compound, symmetry, functional, frequency of the strongest IR mode [1/cm], integrated IR intensity (strongest peak) [km/mol], combined IR intensity of all vibrational modes [km/mol], highest infrared-active longitudinal optical mode frequency [1/cm]
ZnSc2S4, Fd-3m, r2SCAN, 236, 3055, 4432, 400
Ba1 Li1 O4 P1, P31c, r2SCAN, 1029, 831, 3990, 1112
Cs1 Ga1 O10 P2 U1, P-1, r2SCAN, 1077, 2448, 10482, 1180
Al1 Cr1 S3, Cmc2_1, r2SCAN+rVV10 and PBEsol+U, 508, 537, 1760, 543
H2 Na2 Ni3 O10 P2, C2/m, r2SCAN+U and HSE06, 3487, 4019, 13455, 3541
KY(TeO3)2, Pnma, r2SCAN, 692, 1779, 5911, 821
SrLa2HfO6, R3, r2SCAN, 305, 3686, 9272, 639
Fe2 O1 Te3 Zn2, P-4m2, r2SCAN and PBEsol+U, 260, 1310, 2869, 349
O1 Tl2, R-3m, r2SCAN+rVV10 and r2SCAN, 151, 1179, 2015, 389
Ba3V4O13, C2/c, r2SCAN, 808, 3298, 14321, 986
Li4Al3Ge3O12Cl, P-43n, r2SCAN, 815, 5266, 12062, 908
K1 O3, I4/mcm, r2SCAN and HSE06, 887, 483, 713, 1079